Computed values

When GdRu<sub>2</sub>Si<sub>2</sub> (I4/mmm) is calculated with r2SCAN meta-GGA, the magnitude of the Ru quadrupole coupling constant is 69.2 MHz, the frequency of the uppermost Ru NQR line is 20.8 MHz, the electric field gradient V<sub>zz</sub> at Si is 2.43 ×10²¹ V/m² and the electric field gradient asymmetry η at the silicon nucleus is 0.00.